DFT results

* Mn₃Fe₃Co (R3m): PET-OMat-S (machine-learned potential) (remark: not the ground state) lowest optical-branch frequency at the BZ center (negative for an imaginary mode) 65.72 cm-1